First-principles data

We ran PBEsol on MnFe2NiB2 (Cmm2) and found that its mass per unit volume is 7.957 g/cm^3, its mean nearest-neighbour (NN) spacing is 2.108 angstrom, its cell length a is 4.121 angstrom, its lattice constant b is 7.150 angstrom, its cell length c is 6.995 angstrom and its average distance from the Ni site to its 15 nearest neighbors is 2.450 angstrom.
We ran PBE on Pb3SnSe4 (P4/mmm) (+1.6% uniaxial strain along [110]) and found that its cell length a is 4.396 angstrom, its cell length c is 12.38 angstrom, its mass per unit volume is 7.331 g/cm^3, its mean nearest-neighbour (NN) spacing is 3.068 angstrom, its shortest bond length from Sn to its first coordination sphere is 3.048 angstrom and its longest Sn–X distance (X = first-shell neighbor) is 3.134 angstrom.
When Sn5Ge5Si6 (Cm) (+0.75% biaxial strain parallel to (001)) is calculated with PBEsol, the cell length a is 28.19 angstrom, the lattice constant b is 4.137 angstrom, the cell length c is 7.175 angstrom, the mass per unit volume is 4.622 g/cm^3, the mean nearest-neighbour (NN) spacing is 2.484 angstrom and the shortest bond length from Sn to its first coordination sphere is 2.563 angstrom.
We ran HSE06@PBE on Mg2AsBr (R3m) (under an applied pressure of 2 GPa) and found that its calculated E_g is 0.9 eV.
We ran MACE-MPA-0 (machine-learned potential) on a 2D form of zinc thioaluminate (remark: without LO-TO splitting) and found that its top zone-centre optical mode is 535 cm-1.
When MnRu3B2C2 (P-6m2) is calculated with PBE (remark: doubtful), the spin polarization around the Fermi energy is -28.46 % and the maximum local spin moment is 1.026 Bohr magnetons.
We ran r2SCAN on Ti (Im-3m) and found that its density of states within about 0.2 eV of the Fermi energy is 2.199 states/eV per atom and its mean carrier speed at the Fermi energy is 2.967 10⁵ m/s.
When Ge2CO2 (I-4m2) (-3% biaxial (001) strain at constant perpendicular cell length) is calculated with PBE+D3, the E_strain is 23.66 meV atom⁻¹ and the mean in-plane normal stress in the tension-positive convention is -10.76 GPa.
We ran PBEsol on CuNi3Sn2Bi (Cm) (+2% uniaxial strain along [001]) and found that its density of states within about 0.2 eV of the Fermi energy is 0.528 states/eV per atom, its E_strain is 1.392 meV atom⁻¹ and its uniaxial stress (+ tensile, − compressive) is 1.154 GPa.
We ran LDA on GeScSbTe4 (I-4m2) (+0.75% uniaxial strain parallel to [001]) and found that its E_strain is 0.593 meV atom⁻¹ and its uniaxial stress (+ tensile, − compressive) is 0.836 GPa.
When Y3In2Al3N8 (Cm) is calculated with HSE06@PBE, the calculated E_g is 2.4 eV.
When Na3WN3 (Cc) (+0.5% biaxial strain parallel to (010)) is calculated with PBE0@PBE, the calculated minimum direct band gap is 3.499 eV.
When NaAgCl2 (Amm2) is calculated with PET-OMAD-S (machine-learned potential), the frequency of the lowest Γ-point optical mode (negative values denote imaginary frequencies) is 28.62 cm-1.
We ran MACE-MPA-0 (machine-learned potential) on Y2ZrSiO7 (Cm) (remark: without LO-TO splitting) and found that its top zone-centre optical mode is 891 cm-1.
We ran PBEsol on Lu2Pt8GaSb (R3m) (under an applied pressure of 5 GPa) and found that its cell length a is 5.244 angstrom, its cell length c is 25.88 angstrom, its mass per unit volume is 16.99 g/cm^3, its mean nearest-neighbour (NN) spacing is 2.712 angstrom, its shortest bond length from Ga to its first coordination sphere is 2.758 angstrom and its longest Ga–X distance (X = first-shell neighbor) is 2.758 angstrom.
When Sc2GaAlO6 (P-6m2) (-3.6% biaxial strain in the (0001) plane) is calculated with PBEsol, the lattice strain Δd/d_0 of the (0001) planes is 3.396 %.